First-principles data

With WC, we obtain for HfPo (F-43m) (remark: doubtful: it includes the strain energy of another functional's geometry) an energy relative to the NiAs type structure of 871.7 meV/atom.

With DFT-LDA, we obtain for sphalerite-type CdSe (remark: doubtful: it includes the strain energy of another functional's geometry) an energy relative to the NiAs type structure of -112.1 meV/atom.